Calculated properties

Compound	Symmetry	System	Functional	Remark	Highest zone-center phonon frequency [cm⁻¹]
InCuAg	I4mm, no. 107	ε_biax = -3% in the (100) plane	DFT (PBEsol)	without LO-TO splitting	173
Rb2PBr5	I4mm, no. 107	-	PET-OMat-S (machine-learned potential)	without LO-TO splitting	365
Ni2In3	P-3m1	+0.8% uniaxial strain along [11-20]	r2SCAN meta-GGA	without LO-TO splitting	210
Mo2W	Fd-3m, no. 227	using the WCr2 cell parameters	HSE06 hybrid DFT	without LO-TO splitting	556
Ga2Na5	R-3m, no. 166	-	SevenNet-0 (machine-learned potential)	without LO-TO splitting	150
SnAg5	P-62m, no. 189	-	DFT (PBEsol)	without LO-TO splitting	165
beta-HfBaP2O8	-	ε_biax = -1.5% in the (0001) plane	DFT (PBEsol)	without LO-TO splitting	1202
Pt5Mo	Cmmm, no. 65	using the FePt5 cell parameters	r2SCAN meta-GGA	without LO-TO splitting	207
Pb4Al4Sc3Y	Cm, no. 8	-	DFT (PBEsol)	without LO-TO splitting	273
Ca3S2Te	P-3m1, no. 164	-	r2SCAN meta-GGA	without LO-TO splitting	295
Cu8Ir	I4/mmm, no. 139	-	PET-OMat-S (machine-learned potential)	without LO-TO splitting	230
Ruddlesden-Popper Ba2SnO4	I4/mmm	+3% uniaxial strain along [100]	DFT (PBEsol)	without LO-TO splitting	618
RbPBr6	C2/m	+3% biaxial strain in the (001) plane	r2SCAN meta-GGA	without LO-TO splitting	342
Mg2Zn3O5	Imm2	-	PET-OMAD-S (machine-learned potential)	without LO-TO splitting	567
Si3GeSn2	I-4m2, no. 119	ε_biax = +2% in the (001) plane	r2SCAN meta-GGA	without LO-TO splitting	364
OsAsSe	P2_1/c, no. 14	-	r2SCAN meta-GGA	without LO-TO splitting	310
Hg2CdZnTe4	P-42m, no. 111	-	vdW-DF3-opt2	without LO-TO splitting	164
Ir7Fe	Fm-3m, no. 225	under 10 GPa	HISS	not the ground state; without LO-TO splitting	235
cubic spinel V2MgO4	-	ε_biax = +2% in the (001) plane	r2SCAN meta-GGA	not the ground state; doubtful: the result may have an error that comes from the set-up or the analysis; without LO-TO splitting	682
sulvanite NbCu3Te4	P-43m, no. 215	-	DFT (PBEsol)	without LO-TO splitting	262
K2NaTaO8	I-42m	-	r2SCAN meta-GGA	without LO-TO splitting	891
Ir5Ta3	Amm2, no. 38	under 12 GPa	r2SCAN meta-GGA	without LO-TO splitting	227
Ir3V2	I4/mmm, no. 139	-	HISS	without LO-TO splitting	331
Zr3BN	R32, no. 155	-	DFT (PBEsol)	without LO-TO splitting	577
eta-Ti3N2	R-3m	-	MACE-MPA-0 (machine-learned potential)	without LO-TO splitting	536
Ag2CaGeS4	I222, no. 23	-	HSE06 hybrid DFT	without LO-TO splitting	393
CdAs2	I4_122, no. 98	under 3 GPa	DFT (PBEsol)	without LO-TO splitting	263
InGeTe2	R-3m, no. 166	-	r2SCAN meta-GGA	without LO-TO splitting	145
SnCd5S5Te	P3m1, no. 156	-	HSE06 hybrid DFT	without LO-TO splitting	257
SnGeSi4	P3m1, no. 156	-	r2SCAN meta-GGA	without LO-TO splitting	492
Ag2GeTe2S	Cmc2_1, no. 36	under 3 GPa	GAM	without LO-TO splitting	316
SnInLa2	P4/mmm, no. 123	-	PET-MAD-S 1.6 (machine-learned potential)	without LO-TO splitting	117